DFT results

ZrPtSe4 (zirconium platinum selenide), two-dimensional (2D) nanosheet by BLYP => valence band maximum below the vacuum level 5.0 eV
TiSn2S3Se3, two-dimensional (2D) nanosheet, -1% uniaxial strain along the shortest lattice vector by DFT-HSE06 (remark: doubtful) => valence band maximum below the vacuum level 6.5 eV
BiInBr6 (bismuth indium bromide), two-dimensional (2D) nanosheet by DFT (LDA) => valence band maximum below the vacuum level 7.0 eV
Sb2Te3, two-dimensional (2D) nanosheet by DFT-PBEsol => valence band maximum below the vacuum level 5.0 eV
BiSb3Se3Te3, two-dimensional (2D) nanosheet by DFT (LDA) (remark: doubtful) => valence band maximum below the vacuum level 5.8 eV
ZrS2 (zirconium sulfide), two-dimensional (2D) nanosheet, biaxially strained in plane by +0.75% by DFT (LDA) => valence band maximum below the vacuum level 6.5 eV
Pb3ICl5, sheet by DFT-r2SCAN (remark: doubtful) => valence band maximum below the vacuum level 7.2 eV
CdSn3O4, sheet by DFT-PBE (remark: doubtful) => valence band maximum below the vacuum level 5.2 eV
ZnO (zinc oxide), two-dimensional (2D) nanosheet by HSE06@PBE => valence band maximum below the vacuum level 5.5 eV
Sn3Ge5S4Se4, two-dimensional (2D) nanosheet, biaxially strained in plane by +2% by LDA+SOC (remark: doubtful) => valence band maximum below the vacuum level 5.0 eV
GaSbSe3, two-dimensional (2D) nanosheet by DFT-PBEsol (remark: doubtful) => valence band maximum below the vacuum level 5.0 eV
WS2 (tungsten sulfide), two-dimensional (2D) nanosheet by DFT-PBE => valence band maximum below the vacuum level 5.7 eV
HfSe2, sheet, +0.8% biaxial strain in its plane by DFT-PBE => valence band maximum below the vacuum level 5.8 eV
BiSbSeTe2, two-dimensional (2D) nanosheet, in-plane uniaxial ε = +0.8%, ⊥ shortest lattice translation by HSE06@PBE (remark: doubtful: the k-points may have missed a band edge, or a crossing of bands) => valence band maximum below the vacuum level 5.6 eV
AuHO2, two-dimensional (2D) nanosheet, +0.75% uniaxial strain along the shortest lattice vector by DFT-PBE (remark: doubtful) => valence band maximum below the vacuum level 6.4 eV
ordered MoS0.5Se1.5, two-dimensional (2D) nanosheet by DFT-PBEsol (remark: doubtful) => valence band maximum below the vacuum level 5.3 eV